First-principles data

Q: What does r2SCAN ΔSCF on r2SCAN+rVV10 geometries give for a surface Ti atom (bonded to 5 N and H; 0.1 Å below the adsorbate-free surface's top heavy atom; one of 2 alike) beside intact adsorbed SiH2 on bare (100) face of TiN (coverage 0.86 per nm²) (remark: its lab check passed, but had no case like this; its calibration, in a metal, may not carry over)?
A: The core-level Ti 2p3/2 binding energy (from the Fermi level, calibrated to one measured line) is 454.79 eV.

Task: estimate the PBEsol ΔSCF on r2SCAN+rVV10 geometries result for a surface Ti atom (bonded to 7 Si, and to O and C of the adsorbate; level with the adsorbate-free surface's top heavy atom) beside intact adsorbed COS on bare, unpassivated (001) surface of the C54 polymorph of TiSi2 (coverage 0.64 per nm²) (remark: its lab check passed, but had no case like this; the thin slab distorts; the surface is metastable, as it has a lower form; partly dissociated, with a bond stretched by over 18%; its calibration, in a metal, may not carry over).
Answer: core-level Ti 2p3/2 binding energy (from the Fermi level, calibrated to one measured line) 453.98 eV